Computed values

With a fit to the RPA's screening (on r2SCAN's bands), we obtain for trigonal InSiTe₃ (P-31m) an inverse screening length μ of 1.17 Å⁻¹.

With a fit to the RPA's screening (on r2SCAN's bands), we obtain for tetragonal BiAl₂As (I-42d) an inverse screening length μ of 1.15 Å⁻¹.

Calculations on tetragonal Zn₂HgMgS₄ (I-42m) with a fit to the RPA's screening (on r2SCAN's bands) yield an inverse screening length μ of 1.24 Å⁻¹.

Calculations on monoclinic Pb₂Mg₂As₃P (C2) with a fit to the RPA's screening (on r2SCAN's bands) yield an inverse screening length μ of 1.11 Å⁻¹.

With a fit to the RPA's screening (on r2SCAN's bands), we obtain for AgZn2AlO4 (I-42m) an inverse screening length μ of 1.40 Å⁻¹.

Calculations on cubic MgRbBO₃ (P2₁3) with a fit to the RPA's screening (on r2SCAN's bands) yield an inverse screening length μ of 1.39 Å⁻¹.

With a fit to the RPA's screening (on r2SCAN's bands), we obtain for rhombohedral InAsO₃ (R3m) an inverse screening length μ of 1.33 Å⁻¹.

Calculations on orthorhombic ZnSrO₂ (Pnma) with a fit to the RPA's screening (on r2SCAN's bands) yield an inverse screening length μ of 1.40 Å⁻¹.